Computed values

According to PBEsol on r²SCAN geometries, the model's only Ti atom bonded to four N and two O in the electrode in a stack of a-ZrO2 between two TiN(001) contacts (5.2 extra O/nm²) (remark: atoms' shifts narrowly missed their lab check; one small model of the interface) has a frozen-orbital (initial-state) Ti 2p binding-energy shift w.r.t. the average in the interior of the electrode of 1.03 eV.